First-principles data

ωB97X-D3(BJ) predicts that gaseous RhI(CO)3⁺ (doublet, cation of: tricarbonyliodorhodium) has a largest C-Rh-I angle of 154 degrees.